Ru2B3 (space group P63/mmc), Sc_{Ru} defect, sublattice concentration 1/16 / GGA-PBEsol / density of states within about 0.4 eV of the Fermi energy 0.243 states/eV per atom
Fr2Ni3S4 (110) surface (space group Fmmm), film thickness 5.1 Å / r²SCAN+rVV10 / maximum site-projected spin moment 0.813 Bohr magnetons
CsSrCl3 (space group P4/mbm) / r²SCAN / B0 23 GPa
MgNiSi (space group I4/mmm), Al_{Si} defect, sublattice concentration 1/10 / r²SCAN / unit cell dimension a 3.905 Å / lattice constant c 11.87 Å / mean dopant–neighbour distance over the 10 closest atoms 2.644 Å / per-atom volume change ΔV/V0 0.871 %
Ru2O5 (space group C2/c), F_{O} defect (site 2 of 3), sublattice concentration 1/20 / r²SCAN+D3(BJ) / density of states within about 0.4 eV of the Fermi energy 0.607 states/eV per atom
SrRuIr2Ga4 (space group R-3m) / PBEsol+DMFT / maximum PM-phase persistent d-shell moment 0.075 Bohr magnetons / instantaneous d-shell moment (maximum over sites) 1.423 Bohr magnetons
MnGe4Se5 (space group I4) / optPBE-vdW (remark: doubtful: the gap is so narrow that the bands may be inverted) / harmonic mean of the directional hole effective masses 0.193 mₑ
Sn4GeS4Se (space group Cm), neutral Ge_{i} defect, 30-atom supercell, referenced to the pure elements / OFR2 (remark: doubtful: it includes the strain energy of another functional's geometry) / E_form 2.18 eV
BaRhCu2 (space group R3m) / PET-OMat-S (machine-learned potential) / cell volume per atom 22.3 A^3/atom
FePtNi3 (space group Cm) / GGA-PBEsol / density of states within about 0.4 eV of the Fermi energy 1.264 states/eV per atom / spin polarization P close to the Fermi level -54.63 % / maximum site-projected spin moment 2.682 Bohr magnetons
La2Ru2Al (space group Immm) / r²SCAN / cell volume per atom 21.9 A^3/atom
Pd5Sn (space group C2/m), (110) surface, 10.8 Å film / MS1 (remark: doubtful: it includes the strain energy of another functional's geometry) / surface energy 1.59 J/m2
Co2HfCSi (space group Cmcm) / r²SCAN+rVV10 / density of states within about 0.4 eV of the Fermi energy 0.688 states/eV per atom
NiBi2F8 (space group C2/m) / rVV10 (remark: not the ground state) / magnetization M 0.18 Bohr magnetons per atom
TiW2NbO8 (space group Cmm2) / r²SCAN / ΔEf -2.52 eV atom⁻¹
RaPo3 (space group P4/mbm), Sb_{Po} defect (6-fold site), sublattice concentration 1/24 / GGA-PBEsol (remark: doubtful) / substitution energy 0.85 eV